Calculated properties

[r²SCAN+rVV10] W-site Au in free-standing 2H-WS₂ single layer (remark: such values missed their lab check): E(2-/-) - E_VBM = 2.53 eV, E_CBM - E(2-/-) = -0.55 eV, (-1/-2) charge transition level relative to the vacuum level = -3.42 eV
[PBE0-D3(BJ)/SMD//B3LYP-D4] splitting of Y(OH)F(H₂O)-OY(OH)₂(H₂O) (Y₂O₃ model cluster) at the Y–O bond by H₂O₂ (its O–O bond remaining unbroken) under aqueous conditions, extra explicit waters: 3, etchant: 1 M, path: new group binds to the metal first (remark: this method missed its lab check; the change with temperature is unreliable; the metal has fewer neighbors than in many solids, so may react far more easily than its film; the metal may hold too few waters; ωB97M-V's barriers on metals are below measured ones; forms with a further bridge, which can be much lower, were left out): log10(k_Eyring/s⁻¹) per bond at 80 °C with 1 mol/L etchant = 8.5
[r²SCAN on r²SCAN+rVV10 geometries] 2H-WSe₂ (P63/mmc) substitutionally doped with vanadium to 5.0×10²⁰ cm⁻³ (3.12% of the tungsten sites), layered bulk, neutral dopants in a periodic supercell, undoped r2SCAN+rVV10 lattice parameters, without SOC (remark: the same calculation in HSE06 missed its lab check; the sampled k-points may miss some valleys): optical effective mass m*_opt of the dopant-free host with as many holes and a uniform neutralizing background = 0.889 m_e, unscreened intraband plasma energy ħω_p of the undoped host cell charged with an equal number of holes in jellium = 0.884 eV
[HSE06 ΔSCF on r²SCAN geometries] non-crystalline InGaZnO₄, Ga atom (neighbours O at 1.85, 1.85, 1.87 and 1.87 Å; nearest metal Ga at 3.03 Å; 3.84 Å from the defect) at interstitial H (charge +1; as a hydroxyl; nearest metals Zn at 2.2 Å, Zn at 2.4 Å, In at 2.5 Å, Ga at 2.7 Å and Ga at 2.8 Å) (remark: not checked against measurements; a learned potential made the glass; without the cell's charged background, about 0.2 eV higher per unit of positive charge): Ga 2p core-level binding energy shift relative to the Ga average in the defect-free film = 0.35 eV
[r²SCAN+rVV10] clean (111) facet of Cu, reaction HfCp(NMe2)3 → Hf(C5H5)(NMe2)2* + NMe2* (HfCp(NMe2)3 = (cyclopentadienyl)tris(dimethylamido)hafnium) at a full inhibitor layer of acetylacetone (enol) (bound by Hacac → C5H7O2* + ½ H2; 2.7 per nm²), less one molecule per cell,, A = 1.48 nm² per cell (remark: an unconfirmed saddle; the inhibitors move aside, over an unknown barrier): Hf–N distance of the forming or breaking bond in the activated complex = 3.00 Å, Hf–Cu distance of the forming or breaking bond in the activated complex = 2.99 Å, N–Cu distance of the forming or breaking bond in the activated complex = 1.97 Å
[PBEsol with a finer k-mesh on r²SCAN+rVV10 geometries] shorted PbZr₀.₅Ti₀.₅O₃-based FeCAP (P4mm phase, (001) orientation) with Cu(001) electrodes, 17 cation planes thick, ending in (Zr,Ti)O2, ordered alloy, fcc Cu strained to fit the film, abrupt single-domain model (remark: the same calculation in r2SCAN+rVV10 missed its lab check; a band edge may be pinned at the Fermi level; includes any change in the interface's bonding): ferroelectric modulation of the electron barrier height (polarisation away from minus towards the electrode) = 1.00 eV
[r²SCAN+rVV10] one Ti atom on free-standing monolayer 1H-WS2 with two neighbouring S vacancies in the upper face, at the transition state for passing through: z (mid-plane of the sheet = 0) = 0.32 Å, electrons lost by Ti according to Bader charge analysis = 1.19 e, Ti magnetic moment (Hirshfeld) = 0.00 μ_B, net spin magnetization = 0 μ_B, r_min(Ti–S) = 2.36 Å, r_min(Ti–W) = 2.42 Å
[r²SCAN on r²SCAN+rVV10 geometries] free-standing GeO₂ in the rutile structure (P42/mnm, (101) slab, thickness = 6 cation layers), 2×1 supercell, 1 H₂O adsorbed on each surface per 46 Å² cell (remark: not checked against measurements; sensitive to the arrangement of H): magnitude of the vacuum-level offset between the two faces = 0.00 eV
[PBEsol on r²SCAN+rVV10 geometries] perovskite SrTiO3 with 6 Ba for Sr in 8 formula units, one quasi-random cell, stress-free, space group Cm, pseudocubic axes a ≤ b ≤ c (remark: not checked against measurements): average Born effective charge of Ba along the a axis = 2.79 e, ⟨Z*_bb⟩ of Ba = 2.78 e, avg. Ba Born effective charge (BEC, cc component) = 2.78 e, average Born effective charge of Sr along the a axis = 2.57 e, ⟨Z*_bb⟩ of Sr = 2.61 e, avg. Sr Born effective charge (BEC, cc component) = 2.61 e
[rev-vdW-DF2] bare (101) surface of anatase TiO₂, ordered monolayer of the carboxylic acid C11H5F17O2 (R-COOH → RCOO* + H*, R = 1H,1H,2H,2H-perfluorodecyl, H* on a surface anion), 3.45 molecules/nm², 2 per cell: tail gauche bond count = 0 per cell, mean number of surface anchoring bonds = 1.5 per molecule, mean O_ads–Ti_surf bond length = 2.05 Å
[rev-vdW-DF2] clean monoclinic WO₃(001), ordered monolayer of the alcohol C18H38O (R-OH → RO* + H*, R = octadecyl, H* on a surface anion), 1.84 molecules/nm², 1 per cell (remark: not checked against measurements; protons moved, so the layer isn't quite the equation's product): reaction energy per molecule relative to the uncoated surface and gas-phase molecules (negative = favorable) = -2.53 eV, reaction energy per unit area relative to the uncoated surface and gas-phase molecules (negative = favorable) = -4.7 eV/nm²
[r²SCAN on HSE06 geometries] monoclinic ZrO2 in P21/c, vacancy of O next to a vacancy of O, charge -1, spin 1/2, on the O site with 4 Zr at a mean 2.21 Å and the O site with 4 Zr at a mean 2.21 Å, about Ci symmetry, nucleus: O with 3 Zr at 2.05 to 2.13 Å, 3.66 Å from the atom with the most spin, mean of 2 alike: quadrupolar coupling constant χ of oxygen-17 = 0.40 MHz, ∫(ρ↑ − ρ↓) dV over the atom's Voronoi cell = 0.028 electrons
[RPA+rSE@PBEsol//r²SCAN+rVV10] RuCp2 adsorbed on Si(100)-(2×1), with one Cl on each dimer atom, molecular adsorption, coverage 0.85 nm⁻² (remark: not checked against measurements): binding energy to the surface (negative if bound) = -0.58 eV
[ωB97M-V/C-PCM//B3LYP-D4] Si(OH)₃–NHSi(CH₃)₃ + H2O (aqueous Si–N cleavage, SiCN cluster model), associative pathway in pure water, 3 extra explicit H2O (remark: this method missed its lab check): relative Gibbs energy of the pre-reactive complex (25 °C, separated reactants as zero) = 16.1 kJ mol⁻¹, free energy of activation from the separated reactants to the first transition state at 25 °C (Si–O bond formation with 2 hydrogen transfers) = 81.0 kJ mol⁻¹, Gibbs free energy of the intermediate (adduct) relative to the separated reactants at 25 °C = 29.6 kJ mol⁻¹, ΔG_TS2 relative to the free reactants (Si-N breaking, T = 25 °C) = 26.5 kJ mol⁻¹, Gibbs free energy of the product complex relative to the separated reactants at 25 °C = -20.6 kJ mol⁻¹
[r²SCAN-D4//ωB97X-D3(BJ)] precursor complex for the gas-phase WOF₄ + SiH₂ → WO(SiH₂F)F₃ insertion, spin-zero state (remark: not checked against measurements): enthalpy at 298 K with respect to the infinitely separated reactants = -49.8 kJ mol⁻¹
[transition-state theory on ωB97M-V//r²SCAN+rVV10] amorphous Al₂O₃ film surface with an areal OH density of 7.2/nm², benzaldehyde adsorbed, A = 1.11 nm² per cell (remark: not checked against measurements; one patch of a glass that a learned potential made; the slab has a lower form): activation energy of non-dissociative desorption at 250 °C (Arrhenius) = 1.11 eV, 150 °C rate constant for desorption as the intact molecule, as log10(k/s⁻¹) = 4.6, 250 °C rate constant for desorption as the intact molecule, as log10(k/s⁻¹) = 7.2, 350 °C rate constant for desorption as the intact molecule, as log10(k/s⁻¹) = 8.9, 450 °C rate constant for desorption as the intact molecule, as log10(k/s⁻¹) = 10.1
[transition-state theory on HSE06-D3(BJ)//r²SCAN+rVV10] amorphous SiO₂ film surface with an areal OH density of 4.1/nm², reaction O-H* + HfCp(NMe2)3 → O-Hf(C5H5)(NMe2)2* + HNMe2 (HfCp(NMe2)3 = (cyclopentadienyl)tris(dimethylamido)hafnium) at a full inhibitor layer of HCOOH (bound by HCOOH + OH* → CHO2* + H2O; 4.1 per nm²), less one molecule per cell,, 1.45 nm² supercell, gas pressure 10 Pa (remark: not checked against measurements; from a constrained structure, not a true saddle; one patch of a glass that a learned potential made; other bonds change too; the slab has a lower form; with estimated vibrations): log10 of the site-normalized net reaction rate in s⁻¹ at 150 °C, with competing channels neglected = 4.1, log10 of the site-normalized net reaction rate in s⁻¹ at 250 °C, with competing channels neglected = 4.1, log10 of the site-normalized net reaction rate in s⁻¹ at 350 °C, with competing channels neglected = 4.0
[r²SCAN+rVV10] ZnEt2 adsorbed on Ge(100)-(2×1), with one Cl on each dimer atom, molecular adsorption, coverage 0.78 nm⁻² (remark: at best metastable, as a reacted form is lower in r2SCAN+rVV10): Bader charge on the adsorbate (net, positive for electron loss) = 0.03 e, ΔE_vac on adsorption = 0.03 eV
[harmonic transition-state theory on rev-vdW-DF2] reaction Rh(acac)(cod)* → Rh(cyclo[CH2CH2CHCHCH2CHCHCH])(acac)* + H* on Rh(111) precovered with 10.2 Si per nm², 1.57 nm² cell, acac: acetylacetonate, cod: 1,5-cyclooctadiene (remark: this method missed its lab check on clean surfaces' barriers; the barrier may be far too high, as the path may not begin at the reactant's lowest pose; the surface itself rearranges; only an estimate, as no saddle converged; may be too fast, as any rise to the separated fragments isn't counted): log10 of the reaction probability per gas-surface collision at 300 °C = 0.0
[r²SCAN+rVV10] Al,Ge-codoped polar orthorhombic (Pca2_1) ZrO₂ with Al on 6.25% and Ge on 3.12% of the cation sites and compensating vacancies on 1.56% of the O sites, cell relaxed to zero stress, single Zr₂₉Al₂GeO₆₃ SQS, lowest-energy polarization inversion path found with no imposed uniformity, 32 f.u. (remark: not checked against measurements; the polar phase is strongly distorted; may be too low): ferroelectric switching energy barrier = 78.1 meV per formula unit
[DFT (LDA)] zinc-blende GaN co-doped with 4.17% Zn on the cation sublattice and 4.17% O on the anion sublattice, fully relaxed, single Ga₄₆Zn₂N₄₆O₂ SQS (remark: not checked against measurements): lattice constant a = 4.460 Å
[DFT-r2SCAN] amorphous ternary oxide containing indium and gallium in a mole ratio of 1 to 1, Ga atom (bonded to 4 O; to 5 O without the defect; 2.32 Å from the defect) at an O vacancy (charge +2; the missing O was bonded to 1 In and 3 Ga; nearest metals In at 2.0 Å, Ga at 2.3 Å, Ga at 2.5 Å, Ga at 2.6 Å and Ga at 2.9 Å) (remark: such values missed their lab check; a learned potential made the glass): ⁷¹Ga QCC (C_Q) = -11.4 MHz, η_Q = 0.60
[rev-vdW-DF2//r²SCAN+rVV10] Ru bulk crystal in P63/mmc, etch reaction Ru(s) + 2 Hhfac(g) → Ru(hfac)2(g) + H2(g) (remark: only r2SCAN+rVV10 has a lab check's verdict): overall reaction energy, normalized per atom removed = 2.31 eV
[r²SCAN on HSE06 geometries] 4H-carborundum in #186, pair made of B at the Si position and B at the Si position, 4H polytype, charge -1, spin 1/2, on the hexagonal site of Si and the hexagonal site of Si, about C1 symmetry, nucleus: C with 1 B at 1.67 Å and 2 Si at 1.87 Å, with the most spin: ∫(ρ↑ − ρ↓) dV over the atom's Voronoi cell = 0.586 electrons
[a collision-limit estimate on r²SCAN-D4//PBE0-D3(BJ)] gas-phase reaction [GaMe2(NMe2)]2 → 2 GaMe2(NMe2) (remark: not checked against measurements): upper bound on log10(k∞/s⁻¹) at 200 °C = 0.5, upper bound on log10(k∞/s⁻¹) at 300 °C = 3.9, upper bound on log10(k∞/s⁻¹) at 400 °C = 6.2
[r²SCAN (VASP)] elemental silver in #225, fluorine interstitial at an intrinsic-type stacking fault with (111) fault plane, relative to the most stable bulk site (remark: not checked against measurements): segregation energy at a site with 6 silver neighbours, 0.0 Å from the fault centre = -0.138 eV, segregation energy at a site with 6 silver neighbours, 2.3 Å from the fault centre = -0.076 eV, segregation energy at a site with 4 silver neighbours, 2.9 Å from the fault centre = 0.180 eV, segregation energy at a site with 6 silver neighbours, 4.7 Å from the fault centre = -0.005 eV, segregation energy at a site with 4 silver neighbours, 12.4 Å from the fault centre = 0.196 eV
[LAK on r²SCAN geometries] amorphous In-Ga-Zn oxide (In:Ga:Zn = 1:1:4), O atom (bonded to 1 In and 3 Zn; 3.56 Å from the defect) at interstitial H (charge -1; as a hydroxyl; nearest metals Zn at 2.2 Å, Zn at 2.4 Å, Zn at 2.4 Å, Ga at 2.6 Å and In at 2.9 Å) (remark: such values missed their lab check; a learned potential made the glass; it may ionize in a larger cell; metals trap two of the electrons, and in HSE06 such forms are almost never as stable as charge +1): ¹⁷O C_Q = -2.33 MHz
[a collision-limit estimate on CCSD(T)//PBE0-D3(BJ) with Lindemann falloff] gas-phase reaction CH3CH(CH3)NHCCH → CH3CHNHCCH + CH3 (remark: not checked against measurements): log10 of an upper bound on the rate constant in s⁻¹ at 300 °C, in 100 Pa of N₂ = -12.5
[r²SCAN+rVV10] free-standing β-Ga₂O₃ (001) slab (C2/m phase) with 6 cation layers, indices referred to a 12.2 × 3.0 × 5.8 Å cell, in-plane lattice parameters optimized, as-cut areas used, clean surfaces (remark: not checked against measurements): surface energy γ (mean of both faces) = 1.85 J/m², energy relative to the bulk β (C2/m) phase = 358.1 meV per cation, magnitude of the vacuum-level offset between the two faces = 0.00 eV
[RPBE + Boltzmann transport with electron-phonon scattering] hcp calcium metal in #194 (remark: the same calculation in r2SCAN missed its lab check on Hall coefficients for a constant mean free path; may not be converged; the functionals disagree on the Hall coefficient's sign): low-field Hall coefficient R_0 for H ∥ a at T = 295 K = -0.389 ×10⁻¹⁰ m³/C, low-field ordinary Hall coefficient R_H at 295 K for B ∥ c = 1.06 ×10⁻¹⁰ m³/C, ordinary R_H at 295 K (low-field limit, directional average, negative if electron-like) = 0.095 ×10⁻¹⁰ m³/C
[r²SCAN-D4//ωB97X-D3(BJ)] electron-induced ion-pair dissociation of gaseous C₂F₅COF into CF₃⁺ and CF₂CFO⁻, parent molecule: pentafluoropropionyl fluoride (remark: not checked against measurements): E_th (thermochemical, 0 K) = 10.40 eV
[DFT-r2SCAN] non-polar orthorhombic (Pbcn) HfO2 with Y on 6.25% of the cation sites, compensating vacancies on 1.56% of the O sites and uncompensated vacancies on 1.56% of the O sites, stress-free, one quasi-random Hf30Y2O62 cell (remark: not checked against measurements; an electronic state is unsure): total energy difference with respect to the polar Pca2_1 polymorph = 48.4 meV per formula unit